Calculated properties

[ωB97X-D3(BJ)] gas-phase silylation Ir(acac)(CO)2 + SiHCl3 → Ir(SiCl3)(CO)2 + Hacac, Hacac: acetylacetone (enol), acac: acetylacetonate: S(TS) − ΣS(isolated starting reactants) at 298 K and 1 bar for step 1 of 2 on the singlet path = -175.0 J/(mol K), ΔE_ZPE (separated reactants → transition state of singlet step 1 of 2) = -1.6 kJ mol⁻¹
[transition-state theory on rev-vdW-DF2//r2SCAN+rVV10] hydroxylated monoclinic HfO2(001), with 7.6 bridging OH per nm², reaction O-H* + (O)2Hf(NMe2)2* → (O)3Hf(NMe2)* + HNMe2 (later ligand exchange; following O-H* + Hf(NMe2)4 → O-Hf(NMe2)3* + HNMe2 and then O-H* + O-Hf(NMe2)3* → (O)2Hf(NMe2)2* + HNMe2; the grafted Hf is bonded to three O of the surface), 1.06 nm² cell (remark: r2SCAN+rVV10 missed its lab check on barriers; may be largely strain): log10[k(100 °C)/s⁻¹] = 7.0, log10[k(200 °C)/s⁻¹] = 8.4, log10[k(300 °C)/s⁻¹] = 9.4, log10[k(400 °C)/s⁻¹] = 10.0
[HSE06-D3(BJ)//r2SCAN+rVV10] amorphous SiO₂ surface bearing 4.1 OH groups per nm², reaction O-H* + PH3 → O-PH2* + H2, 1.45 nm² cell (remark: r2SCAN+rVV10 missed its lab check on barriers; one patch of a glass that a learned potential made; the slab has a lower form): barrier height measured from the adsorbed state = 3.07 eV, ΔETS (vs. separated reactants) = 2.51 eV
[DD-RSH-CAM] ceria (CeO2) (Fm-3m), interstitial Zn (remark: a lower state may be missing; a further charge may be stable; this method missed its lab check): most positive stable charge state = 2 e, lowest value of q among the stable charge states = 0.00 e
[optB88-vdW//rev-vdW-DF2] adsorbed SiH₃ on a NiSi(111) surface terminated by nickel and silicon and already carrying 1.9 acetylacetonate ligands per square nanometer, 1.54 nm² cell, acac: acetylacetonate (remark: the same calculation in rev-vdW-DF2 missed its lab check on clean surfaces): E_form using SiH₄ gas and H₂ gas as references = -0.78 eV
[GGA-PBEsol] wurtzite beryllium oxide, Zn substitutional on Be, neutral: nearest-neighbor Zn–O distance (3 O atoms) = 1.87 Å, Zn–O bond-stretching stiffness for each of the 3 O atoms closest to Zn = 12.2 eV/Å², distance between Zn and its 4th closest O neighbour = 1.88 Å, k_stretch(Zn–O) for the 4th nearest O = 11.4 eV/Å²
[ωB97M-V/C-PCM//B3LYP-D4] aqueous cleavage of the Si-O bond of Si(CH2SiH3)(OH)2-OSiH3 (a cluster model of a low-k film or a silane's monolayer) by HF, 3 further explicit waters, etchant at 1 mol/L, an alternative to the lowest path found, associative path (remark: this method missed its lab check): activation free energy at 25 °C (largest rise from the reactants or any earlier minimum) = 76.8 kJ mol⁻¹
[r2SCAN-D4/SMD//B3LYP-D4] the aqueous cleavage of the Si-N bond of Si(NH2)2(OH)-N(SiH3)2 (a cluster model of silicon nitride) by HF2⁻, 3 further explicit waters, etchant at 1 mol/L, associative path (remark: this method missed its lab check; the change with temperature is unreliable; probably overstates the barrier, as another protonated group would leave first; ωB97M-V's Si-N barriers are far below those from measured etch rates): log10(k_Eyring/s⁻¹) per bond at 80 °C with 1 mol/L etchant = 4.7
[scalar-relativistic ωB97M-V] isolated neutral Ti–Kr atom pair, lowest electronic state found, relative to the separate atoms (remark: not checked against measurements): pair interaction energy at an interatomic distance of 1.2 Å = 60.28 eV, pair interaction energy at an interatomic distance of 1.3 Å = 41.40 eV, pair interaction energy at an interatomic distance of 1.4 Å = 28.73 eV, pair interaction energy at an interatomic distance of 1.5 Å = 19.93 eV, pair interaction energy at an interatomic distance of 1.6 Å = 13.83 eV, pair interaction energy at an interatomic distance of 1.8 Å = 6.643 eV
[LAK] RhTe (rhodium monotelluride) (P6₃/mmc, hexagonal), r2SCAN structure: specific Sharvin conductance, (0001) plane = 0.904 ×10¹⁵ S/m², specific Sharvin conductance, (101̄0) plane = 0.628 ×10¹⁵ S/m², specific Sharvin conductance, (112̄0) plane = 0.643 ×10¹⁵ S/m², specific Sharvin conductance, (101̄1) plane = 0.691 ×10¹⁵ S/m²
[r2SCAN-D4//ωB97X-D3(BJ)] gas-phase reaction Mo(cyclo[CH2CHCHCHCHCHCH])(CO)2 + SiF(OH)(OSiH3)2 → MoH(cyclo[CH2CHCHCHCHCHCH])(OSiF(OSiH3)2)(CO)2, second reactant: a molecular model of a silanol beside a fluoride; surface modeled: silica (remark: not checked against measurements): enthalpy barrier at 298 K with respect to the free reactants on the singlet potential energy surface = -33.5 kJ mol⁻¹
[GGA-PBEsol] polar orthorhombic ZrO₂ (space group 29) with cation-site Pb at 3.12% and compensating O vacancies on 1.56% of the O sublattice, stress-free, one quasi-random Zr31PbO63 cell, single domain, axis 1 the long one and 3 along the polarization as counted from fluorite (remark: not checked against measurements): piezoelectric tensor component e33 = -1.46 C m⁻², piezoelectric tensor component e31 = -1.56 C m⁻², piezoelectric tensor component e32 = -1.91 C m⁻², piezoelectric tensor component e15 = -0.25 C m⁻², piezoelectric tensor component e24 = 0.75 C m⁻²